Simulation summary

According to GGA-PBEsol, AuFe2Zr3 (space group P4/mmm) has an atomic volume of 16.6 Å³ per atom.
At the GGA-PBEsol level, GaHg2NaS4 (space group I-42m) (+2.25% biaxial strain parallel to (001), zero out-of-plane strain) shows a computed VBM–CBM gap of 0.57 eV.
According to r2SCAN meta-GGA, wolframite-type MgWO4 (space group P2/c) (-0.5% biaxial strain in the (001) plane) has an electron effective mass m* of 2.46 m_0.
According to HSE06 hybrid DFT, Fe5SbAs3 (space group Imm2) (under +2.25% shear between [001] and [100]) has a net magnetization of 1.37 μB/atom.
At the r2SCAN+rVV10 level, ZrLa2PbO6 (space group R32) shows an atomic volume of 17.2 Å³ per atom.
According to r2SCANh, W3Se3S2Te (space group Cm) (under +4.5% shear between [100] and [010]) has a computed VBM–CBM gap of 1.42 eV.
According to PET-OMat-S (machine-learned potential), Pt2PSb2Cl (space group P21) has an atomic volume of 21.2 Å³ per atom.
At the r2SCAN+rVV10 level, In2B3N3P2 (space group R3m) shows a ΔHf of 0.03 eV/atom.
According to PET-OMat-S (machine-learned potential), In3Ni4Y2 (space group P-3m1) has an atomic volume of 18.1 Å³ per atom.
According to HISS+SOC, AuAg2RbSe2 (space group C2/m) has an atomic volume of 32.4 Å³ per atom.
According to MS-B86bl, Al5Cu3NiCo (space group P4mm) has a D(E) averaged from about 0.2 eV below to about 0.2 eV above EF of 0.197 states/eV per atom, a spin polarisation near the Fermi level of 12.61 % and a largest single-site spin moment (m_max) of 0.761 μB.
According to MACE-MPA-0 (machine-learned potential), CrLiRb2I6 (space group P-3m1) has an elastic modulus C11 of 16.69 GPa, an elastic modulus C12 of 6.09 GPa, an elastic modulus C13 of 0.69 GPa, an elastic modulus C33 of 14.28 GPa and an elastic modulus C44 of 0.21 GPa.
At the DFT-LDA level, ordered PbSe0.5Te0.5 (space group R-3m) (remark: doubtful: it includes the strain energy of another functional's geometry) shows an energy difference ΔE with respect to the P4/mmm ordered configuration of -31.88 meV atom⁻¹.
At the GGA-PBEsol level, Ga3CuAgNi3 (space group Pmm2) ((100) biaxial strain, ε = -0.75%) shows a D(E) averaged from about 0.2 eV below to about 0.2 eV above EF of 0.480 states/eV per atom, a total energy per atom referenced to zero strain of 0.946 meV atom⁻¹ and an average in-plane stress (tensile positive) of -1.516 GPa.
At the PET-MAD-S 1.6 (machine-learned potential) level, Al2GaIn3Sb6 (space group Pm) shows an atomic volume of 32.0 Å³ per atom.
At the MACE-MPA-0 (machine-learned potential) level, GdLaGeN2O2 (space group P3m1) shows an elastic modulus C44 of 0.49 GPa and a VRH Poisson's ratio of 0.430.